Calculated properties

compound, symmetry, case, theory, result
cubic LaCo₂, "Fd3̄m, no. 227", ferromagnetic, r²SCAN, DOS within ~0.2 eV of EF 0.960 states/eV per atom; maximum local spin moment 1.188 Bohr magnetons
orthorhombic LiCuAg₃Zn₄, "Imm2, no. 44", -, WC, DOS within ~0.2 eV of EF 0.272 states/eV per atom